Calculated properties

LDA gives CdPb4S5 [I4/mmm] (+2% uniaxial strain along [100], other dimensions held) a theoretical band gap of 0.5 eV.
r²SCAN predicts that Sc5IrGa2 [I4/mmm, no. 139] has an elastic constant C33 of 119.6 GPa, an elastic constant C44 of 62.03 GPa, a Poisson's ratio (Hill average) of 0.338, a longitudinal speed of sound in a polycrystal of 4.811 km/s, a transverse speed of sound in a polycrystal of 2.379 km/s and an elastic Debye temperature of 297.5 K.
HSE12 gives Rh5RuAl6 [Cmmm, no. 65] a volume of 13 Å³/atom.
r²SCAN predicts that LiAg3HfTe4 [P-43m, no. 215] has a formation energy of -0.6 eV/atom.
LDA predicts that BiSnPS6 [R3, no. 146] has a theoretical band gap of 0.5 eV.
LDA gives B2O3-I (+3% strain applied along the [0001] axis) a theoretical band gap of 6.1 eV. In the lab, unstrained B2O3 (α, hexagonal, P3121) shows a band gap of 9.0 eV.
GGA-PBEsol predicts that YPt2Ge2 [P4/nmm, no. 129] has a bulk modulus of 144 GPa.
r2SCAN+D3(BJ) predicts that α-CF4 (at 4 gigapascals) has a theoretical band gap of 11.1 eV.